First-principles data

MACE-MPA-0+D3(BJ) (machine-learned potential) run on Y2AsPO6 [R3m] (remark: without LO-TO splitting) finished: top optical phonon = 786 cm-1
PET-OMAD-S (machine-learned potential) run on Be2Sn2P3As [C2] (remark: without LO-TO splitting) finished: top optical phonon = 586 cm-1
hybrid DFT (HSE06) run on RuNb7 [Im-3m] (remark: without LO-TO splitting) finished: top optical phonon = 246 cm-1
SevenNet-l3i5 (machine-learned potential) run on IrGe [C2/m] (remark: without LO-TO splitting) finished: top optical phonon = 256 cm-1
BEEF-vdW run on GaBN2 [P-6m2] (remark: doubtful: it relaxed to a cell whose proportions differ from the given one's by over 8%; without LO-TO splitting) finished: top optical phonon = 1011 cm-1
PET-OMat-S (machine-learned potential) run on CdSrBa2Te4 [P2/m] (remark: without LO-TO splitting) finished: top optical phonon = 132 cm-1
DFT (PBEsol) run on RhCa8 [Fm-3m] (remark: without LO-TO splitting) finished: top optical phonon = 217 cm-1
PET-OMat-S (machine-learned potential) run on Zn5Pd4 [I4/mmm] (remark: without LO-TO splitting) finished: top optical phonon = 197 cm-1
MACE-MPA-0 (machine-learned potential) run on PdCoS2 [P-6m2] (remark: without LO-TO splitting) finished: top optical phonon = 408 cm-1
PET-OMAD-S (machine-learned potential) run on ordered GaP0.2As0.8 [R-3m] (remark: without LO-TO splitting) finished: top optical phonon = 198 cm-1
PET-MAD-S 1.6+D3(BJ) (machine-learned potential) run on C20H18N4 [P-1] (remark: without LO-TO splitting) finished: top optical phonon = 3208 cm-1
PET-OMAD-S (machine-learned potential) run on NbTl2CsSe4 [I-42m] (remark: without LO-TO splitting) finished: top optical phonon = 313 cm-1
MACE-MPA-0 (machine-learned potential) run on MgCd4Se2Te3 [R3m] (remark: without LO-TO splitting) finished: top optical phonon = 248 cm-1
MACE-MPA-0 (machine-learned potential) run on CrTi2N [R3m] (remark: without LO-TO splitting) finished: top optical phonon = 505 cm-1
MACE-MPA-0 (machine-learned potential) run on Mo2Cr4V [R-3m] (remark: without LO-TO splitting) finished: top optical phonon = 287 cm-1
DFT (r2SCAN) run on InLa4SbSe2 [P2/m] (remark: without LO-TO splitting) finished: top optical phonon = 148 cm-1
CHGNet 0.3.0 (machine-learned potential) run on Ta2FeBa3O9 [P-3m1] (remark: without LO-TO splitting) finished: top optical phonon = 793 cm-1
AM05 run on ordered Mg0.25Cd0.5Zn0.25Se [P-42m] (remark: without LO-TO splitting) finished: top optical phonon = 287 cm-1
MACE-MPA-0 (machine-learned potential) run on InZn2PN4 [I-4] (remark: without LO-TO splitting) finished: top optical phonon = 783 cm-1
PET-OMat-S (machine-learned potential) run on NiSc4 [I4/m] (remark: without LO-TO splitting) finished: top optical phonon = 216 cm-1
EAM (force field) run on Ag2Ta3 [I4/mmm] (remark: doubtful: it relaxed to a cell whose proportions differ from the given one's by over 8%; without LO-TO splitting) finished: top optical phonon = 153 cm-1
SevenNet-0 (machine-learned potential) run on Ir3FeZr4 [I4/mmm] (remark: without LO-TO splitting) finished: top optical phonon = 182 cm-1
hybrid DFT (HSE06) run on Ga4CuNi2Pt [P4mm] (remark: without LO-TO splitting) finished: top optical phonon = 222 cm-1
EAM (force field) run on W5Ta2 [R-3m] (remark: without LO-TO splitting) finished: top optical phonon = 193 cm-1